Calculated properties

Calculations on Pb2CoTeO6 (R-3) with r2SCAN+U yield a number of electrons in occupied 6s states per Pb atom of 1.9, a mean energy of the filled lead 6s states measured from the valence band edge of -5.56 eV, a number of electrons in occupied 6p states per Pb atom of 0.9, a mean energy of the filled lead 6p states measured from the valence band edge of -3.36 eV, a number of electrons in occupied 3d states per Co atom of 7.1 and a mean energy of the filled cobalt 3d states measured from the valence band edge of -2.71 eV.